Computed values

formula, symmetry, functional, remark, "energy of mixing ΔE_mix (reference states: K2CaSnO4 and Rb2CaSnO4, both in space group P2/m) [meV/atom]"
RbKCaSnO4, "P2/m, monoclinic", DFT-HSE06, doubtful: it includes the strain energy of another functional's geometry, -11.86